According to DFT-r2SCAN, monoclinic ordered Zr$_{0.5}$Ti$_{0.5}$N (C2/m) (C2/m-ordered) has an electronic density of states near the Fermi level (within about 0.4 eV) of 0.383 states/eV per atom. According to DFT-r2SCAN, NiPtAg2Ru4 (P4/mmm) has an electronic density of states near the Fermi level (within about 0.4 eV) of 1.425 states/eV per atom. According to PBE+D2, Y2In3GaN6 (Pmm2) (at 4 GPa) has an electronic density of states near the Fermi level (within about 0.4 eV) of 0.043 states/eV per atom. According to rev-vdW-DF2, trigonal vanadium hafnium tantalum carbide VHfTaC$_3$ (P-3m1) (uniaxially strained by +1.6% along [0001]) has an electronic density of states near the Fermi level (within about 0.4 eV) of 0.352 states/eV per atom.